Simulation summary

DFT (PBEsol) gives Au4PO4Br (space group C2/m) a V/N of 16.3 Å³ per atom. PET-OMat-S (machine-learned potential) predicts that N₆Nb₂Ta₃V (space group Pm, No. 6) has a V/N of 10.7 Å³ per atom.